r²SCAN predicts that interstitial fluorine in amorphous indium gallium zinc oxide (In:Ga:Zn = 1:4:1) (fluoride site in the -1 state, F–cation distances 1.90 Å (Ga) and 2.01 Å (Zn), EF at the CB edge, ref. ½F2) (remark: a learned potential made the glass; not checked against measurements; one site in one model) has a formation energy (charge -1) of -3.23 eV. HISS gives interstitial H near the interface of HfO2 on In-terminated InP(001) (1.5 Å into the InP from interface 2, the lower cation-terminated (001) face of InP against HfO2, bonded to 1 P at charge +1, bonded to 1 P at charge -1, Fermi level at the VBM of InP, against H2 molecules) (remark: one site in one model; a charge may be bound only by the small cell; not checked against measurements) a formation energy (charge 0) of 0.75 eV. HISS predicts that an O vacancy near the interface of amorphous Al2O3 on amorphous SiO2 (4.1 Å into the amorphous Al2O3 from interface 2, at a site bonded to 3 Al, Fermi level at the VBM of amorphous Al2O3, against O2 molecules) (remark: one site in one model; includes a wider rearrangement of the stack; the carrier is trapped on other atoms nearby; not checked against measurements) has a formation energy (charge +1) of 2.13 eV. RPBE//rev-vdW-DF2 predicts that Ti(N(CH3)2)2(HCl)(NH2)Cl adsorbed on N/Ti-terminated TiN(100) (remark: the same calculation in rev-vdW-DF2 missed its lab check) has a formation energy (against Ti(s), CH4(g), NH3(g), HCl(g) and H2(g)) of 1.30 eV. HSE06 (relaxed in HSE06) predicts that nitrogen incorporated in place of oxygen in an amorphous oxide of In, Ga and Zn in the atomic ratio 3:1:1 (site: O, original coordination: 2 Zn (2.00, 2.06 Å) + 2 In (2.12, 2.21 Å), Fermi level: CBM, reference states: ½N2 and ½O2) (remark: a learned potential made the glass; not checked against measurements, and a related check on crystals missed; one site in one model) has a formation energy (charge +1) of 5.28 eV, a formation energy (charge 0) of 4.83 eV and a formation energy (charge -1) of 4.10 eV. rev-vdW-DF2 predicts that Al(acac)(CH3) adsorbed on Mo(111) (acac: acetylacetonate) (remark: this method missed its lab check) has a formation energy (against Al(s), CH4(g), H2O(g) and H2(g)) of 0.88 eV. HSE06 predicts that interstitial oxygen in amorphous indium gallium zinc oxide (In:Ga:Zn = 1:1:4) (at a site where it rests at charge 0 as a peroxide ion, with O bonded to Zn at 1.94 Å, Zn at 2.02 Å, Zn at 2.26 Å, and O bonded to In at 2.11 Å, In at 2.19 Å, Fermi level at the conduction band minimum, against ½O2) (remark: a learned potential made the glass; not checked against measurements, and a related check on crystals missed; one site in one model) has a formation energy (charge 0) of 0.68 eV and a formation energy (charge -2) of -0.86 eV. rev-vdW-DF2 predicts that the CH3CH2CH2CH/Ru(0001) adsorption system (remark: this method missed its lab check) has a formation energy (against CH4(g) and H2(g)) of 2.00 eV. r²SCAN predicts that a water impurity in amorphous Ga2O3 (one extra H2O, in molecular form or as two OH groups) (at a site beside a void where it rests at charge 0 as a whole molecule, with O bonded to Ga at 2.20 Å, Fermi level at the conduction band minimum, against water vapour) (remark: a learned potential made the glass; not checked against measurements, and a related check on crystals missed; without dispersion; one site in one model) has a formation energy (charge 0) of -0.36 eV. RPBE//rev-vdW-DF2 predicts that CH3CH(CH3)NCH(ads) on CoSi2(111) with Si termination (remark: the same calculation in rev-vdW-DF2 missed its lab check) has a formation energy (against CH4(g), NH3(g) and H2(g)) of 4.35 eV. optB88-vdW//rev-vdW-DF2 gives Ta(CH3NCH2)(N(CH3)2) on the Al-termination of Al3Ta(110) (remark: the same calculation in rev-vdW-DF2 missed its lab check) a formation energy (against Ta(s), CH4(g), NH3(g) and H2(g)) of 2.45 eV. HSE06 predicts that F on O's site in amorphous In-Ga-Zn oxide (In:Ga:Zn = 2:3:1) (at an O site originally bonded to Ga at 1.86 Å, Ga at 1.87 Å, In at 2.30 Å, Fermi level at the conduction band minimum, against ½F2 and ½O2) (remark: a learned potential made the glass; not checked against measurements; one site in one model) has a formation energy (charge +1) of -0.62 eV and a formation energy (charge -1) of 0.54 eV. RPBE//rev-vdW-DF2 gives cyclo[CCHCHCHCH] adsorbed on Ni/Si-terminated NiSi(010) (axes b < a < c) (remark: the same calculation in rev-vdW-DF2 missed its lab check) a formation energy (against CH4(g) and H2(g)) of 6.47 eV. optB88-vdW//rev-vdW-DF2 predicts that Ir(PF3)/IrSi(011), Si-terminated, axes b < a < c (remark: the same calculation in rev-vdW-DF2 missed its lab check) has a formation energy (against Ir(s), HF(g), PH3(g) and H2(g)) of -2.58 eV. optB88-vdW//rev-vdW-DF2 predicts that the CH3NC(CH3)(O)NCH3/Rh(111) adsorption system (remark: the same calculation in rev-vdW-DF2 missed its lab check) has a formation energy (against CH4(g), NH3(g), H2O(g) and H2(g)) of 4.06 eV. optB88-vdW//rev-vdW-DF2 predicts that CHCC(ads) on RuAl(100) with Al termination (remark: the same calculation in rev-vdW-DF2 missed its lab check) has a formation energy (against CH4(g) and H2(g)) of 4.63 eV. RPBE//rev-vdW-DF2 gives HCO on Ir(111) with 11.6 preadsorbed F atoms per nm² (surface cell area 1.03 nm²) (remark: the same calculation in rev-vdW-DF2 missed its lab check on clean surfaces) a formation energy (against CH4(g), H2O(g) and H2(g)) of 1.63 eV and a change in adsorption energy from the clean surface (positive if weaker) of -0.15 eV. optB88-vdW//rev-vdW-DF2 predicts that Ni(CH2CHCH2)Cp adsorbed on Ni-terminated δ-Ni2Si(100) (axes b < a < c) (remark: the same calculation in rev-vdW-DF2 missed its lab check) has a formation energy (against Ni(CH2CHCH2)Cp(g)) of -3.10 eV and a formation energy (against Ni(s), CH4(g) and H2(g)) of 6.70 eV. rev-vdW-DF2 gives the Mo(NH2)(CO)4 adsorbate on the mixed molybdenum/nitrogen termination of beta-Mo2N(001) (remark: this method missed its lab check) a formation energy (against Mo(s), CH4(g), H2O(g), NH3(g) and H2(g)) of 3.65 eV. optB88-vdW//rev-vdW-DF2 gives SiBr2N(CH3)2 adsorbate on the silicon-terminated (111) face of TiSi2 in the C54 structure (remark: the same calculation in rev-vdW-DF2 missed its lab check) a formation energy (against CH4(g), NH3(g), SiH4(g), HBr(g) and H2(g)) of -1.71 eV. DD-PBE0 gives F on O's site in amorphous In-Ga-Zn oxide (In:Ga:Zn = 1:3:6) (at an O site originally bonded to Ga at 1.79 Å, Zn at 1.90 Å, Zn at 2.00 Å, Fermi level at the conduction band minimum, against ½F2 and ½O2) (remark: a learned potential made the glass; not checked against measurements; one site in one model) a formation energy (charge -1) of 0.12 eV. HISS predicts that near-interface oxygen vacancy in a-SiO2/a-InGaZnO4, structural model 2 (interface 2, depth 5.7 Å into a-SiO2, first shell of 2 Si, Fermi energy at the a-InGaZnO4 VBM, molecular O2 as reference) (remark: one site in one model; not converged with the cell's size; not checked against measurements) has a formation energy (charge +1) of 3.35 eV. r²SCAN predicts that oxygen vacancy near the interface of silicon (001) with HfSiO4 (0.4 Å into the amorphous HfSiO4 from interface 1, the upper (001) face of Si against HfSiO4, at a site bonded to 1 Hf + 1 Si, Fermi level at the VBM of Si, against O2 molecules) (remark: one site in one model; not checked against measurements) has a formation energy (charge 0) of 4.98 eV. HSE06 predicts that oxygen interstitial (O_i) in amorphous Ga-Zn oxide with Ga:Zn = 2:1 (peroxide when q = 0, with d(O–Ga) = 2.04, 2.21 Å for one O, d(O–Zn) = 1.94 Å and d(O–Ga) = 2.03 Å for the other, εF at the CBM, O-rich limit (½O2 reference)) (remark: a learned potential made the glass; not checked against measurements, and a related check on crystals missed; one site in one model) has a formation energy (charge 0) of 1.22 eV and a formation energy (charge -2) of -2.24 eV. HISS predicts that an O vacancy near the interface of SiO2 on the polar faces of GaN (5.8 Å into the amorphous SiO2 from interface 1, the Ga face, (0001), of GaN against SiO2, at a site bonded to 2 Si, Fermi level at the VBM of GaN, against O2 molecules) (remark: one site in one model; not checked against measurements) has a formation energy (charge 0) of 6.46 eV. rev-vdW-DF2 gives PO on MnP-type RhSi(011), Si-terminated, in the b < a < c axis setting (remark: this method missed its lab check) a formation energy (against H2O(g), PH3(g) and H2(g)) of -1.52 eV. rev-vdW-DF2 predicts that MoH2Cp adsorbed on Si-terminated hexagonal MoSi2(10-11) (remark: this method missed its lab check) has a formation energy (against Mo(s), CH4(g) and H2(g)) of 3.56 eV. RPBE//rev-vdW-DF2 predicts that adsorbed RuI2 on the Ru/Si-terminated (110) surface of CsCl-type RuSi (remark: the same calculation in rev-vdW-DF2 missed its lab check) has a formation energy (against Ru(s), HI(g) and H2(g)) of -1.34 eV. HSE06 (relaxed in HSE06) gives (H2)_i in amorphous In–Ga–Zn–O (In:Ga:Zn = 2:1:2) (averaged over sites adjacent to voids, EF at the CBM, relative to H2 gas) (remark: a learned potential made the glass; not checked against measurements) a formation energy (charge 0, where H2 stays whole) of 0.26 eV. r²SCAN gives substitutional N at the O site in amorphous In2O3 (n-type limit (EF at the CBM), ½N2 and ½O2 reservoirs, O site with pre-defect bonds to In of 2.06, 2.08, 2.19 and 2.24 Å) (remark: a learned potential made the glass; not checked against measurements, and a related check on crystals missed; a single hole may be bound too weakly; one site in one model) a formation energy (charge 0) of 5.04 eV. rev-vdW-DF2 gives Nb(cyclo[CCHCHCHCH]) adsorbed on Si-terminated NbSi2(10-12) (remark: this method missed its lab check) a formation energy (against Nb(s), CH4(g) and H2(g)) of 3.88 eV. rev-vdW-DF2 predicts that CH3CCHC/IrAl(110) with mixed Al/Ir termination (remark: this method missed its lab check) has a formation energy (against CH4(g) and H2(g)) of 4.66 eV.